First-principles data

r²SCAN run on (11-20)-oriented CoAgCu5 surface (space group R3m, No. 160), 5.2-Å-thick slab finished: mean distance to the nearest neighbour = 2.441 Å, distance between the film's outermost nuclei = 4.489 Å, shortest distance between two atoms = 2.285 Å
r²SCAN run on (10-10)-oriented HfNiGe surface (space group P6_3mc, No. 186), 7.0-Å-thick slab finished: mean distance to the nearest neighbour = 2.478 Å, distance between the film's outermost nuclei = 5.874 Å, shortest distance between two atoms = 2.383 Å
r²SCAN run on CaMgAu2 (space group R-3m), (11-20) surface, 4.7 Å film finished: mean distance to the nearest neighbour = 2.761 Å, distance between the film's outermost nuclei = 2.962 Å, shortest distance between two atoms = 2.719 Å
GGA-PBEsol run on NaSrBi, (10-10) film, roughly 7 angstroms thick, using the ordered phase's crystallographic axes, outermost strontium atoms replaced by calcium finished: mean distance to the nearest neighbour = 3.149 Å, height between the outermost atoms = 5.233 Å, distance from a replaced site to the nearest atom of the rest of the film = 3.063 Å